DFT results

Ga1 In1 N2 (P-4m2), (110) biaxial strain, ε = +2% by GFN1-xTB (tight binding) -> total energy per atom referenced to zero strain 4.255 meV atom⁻¹, mean in-plane stress σ_∥ (positive = tensile) 2.277 GPa
Sm-type Li, under +1.12% shear between [11-20] and [0001] by PET-OMat-S (machine-learned potential) -> total energy per atom referenced to zero strain 0.050 meV atom⁻¹, shear stress τ 0.044 GPa
zinc-blende ZnS (F-43m), ε = +2% along [110], all other strain components zero by Stillinger-Weber (force field) -> total energy per atom referenced to zero strain 2.474 meV atom⁻¹, tension-positive uniaxial stress 2.013 GPa
H1 Se1 Y1 (P-6m2), +1.6% [11-20] uniaxial strain by r2SCAN -> total energy per atom referenced to zero strain 2.019 meV atom⁻¹, tension-positive uniaxial stress 2.465 GPa
Ge1 Si2 Sn1 (P-4m2), (001) biaxial strain, ε = -1% by LDA -> total energy per atom referenced to zero strain 1.938 meV atom⁻¹, mean in-plane stress σ_∥ (positive = tensile) -1.318 GPa
S1 Te1 Zn2 (R3m), ε_biax = +2.25% in the (0001) plane, all other strains zero by MACE-MPA-0+D3(BJ) (machine-learned potential) -> total energy per atom referenced to zero strain 9.314 meV atom⁻¹, mean in-plane stress σ_∥ (positive = tensile) 2.659 GPa
antifluorite Li2S (Fm-3m), +3% shear strain between [110] and [001] by PET-OMAD-S (machine-learned potential) -> total energy per atom referenced to zero strain 1.309 meV atom⁻¹, shear stress τ 0.947 GPa
rock-salt MgO, (110) biaxial strain, ε = -1% by vdW-DF -> total energy per atom referenced to zero strain 2.240 meV atom⁻¹, mean in-plane stress σ_∥ (positive = tensile) -3.647 GPa
chalcopyrite-type LiPN2, ε = +2% along [100], all other strain components zero by r2SCAN -> total energy per atom referenced to zero strain 3.093 meV atom⁻¹, tension-positive uniaxial stress 5.588 GPa
rutile ZnF2 (P42/mnm), +3% biaxial strain in the (001) plane by PET-OMAD-S (machine-learned potential) -> total energy per atom referenced to zero strain 7.770 meV atom⁻¹, mean in-plane stress σ_∥ (positive = tensile) 3.413 GPa
fluorite CdF2 (Fm-3m), -3% uniaxial strain along [001], other dimensions held by PBEsol -> total energy per atom referenced to zero strain 7.850 meV atom⁻¹, tension-positive uniaxial stress -5.947 GPa
half-Heusler TiCoSb (F-43m), +2.4% biaxial strain in the (001) plane, other dimensions held by WC -> total energy per atom referenced to zero strain 19.70 meV atom⁻¹, mean in-plane stress σ_∥ (positive = tensile) 7.991 GPa